Calculations on a W interstitial (W_i) in zincblende BP (charge-neutral) with r²SCAN (remark: its structure depends on the supercell's size) yield a distance from W to B (the nearest B) of 2.09 Å, a distance from W to B (the 2nd to 4th nearest B) of 2.15 Å, a distance from W to P (the 3 nearest P) of 2.42 Å and a distance from W to P (the 4th to 6th nearest P) of 2.46 Å.
Calculations on interstitial fluorine (F) at the coincident interface between N-terminated wurtzite AlN(000-1) and NiAl(110) (0.93 nm² of interface per solute atom, surface cell ratio 8:11, relative rotation 12.4°, residual AlN strain 3.7% / -2.7%) with r²SCAN (remark: not checked against measurements; an idealized interface, with no sites tried inside the AlN) yield a segregation energy from an interstitial site in bulk NiAl (negative if bound) (most stable site) of -3.78 eV.